First-principles data

According to PBEsol on rescaled r2SCAN geometries, O trapped at a vacancy of N in Ti2CN (I41/amd) (O next to 6 Ti) (remark: not checked against measurements; the lowest interstitial has a host atom off its site, which may take a high barrier to reach; in the undisturbed crystal it would dissolve less, bind to vacancies much more strongly and perhaps move faster) has a binding energy of interstitial O to the vacancy (positive if they attract, without zero-point energy) of 5.01 eV and a binding energy of interstitial O to the vacancy (positive if they attract, with zero-point energy from r2SCAN) of 5.01 eV. At the r2SCAN+rVV10 level, a regular Al-O bond near the interface of Al2O3 on Ge(001) (0.9 Å into the amorphous Al2O3 from interface 1, the upper (001) face of Ge against Al2O3, total charge 0, reaction: Al-O + H2O → Al-OH + H-O) (remark: one path at one site in one model; an end point may not be fully relaxed; the path dips below its start; not checked against measurements) shows an energy of the initial state relative to the neutral site alone and H2O in the gas of -0.62 eV.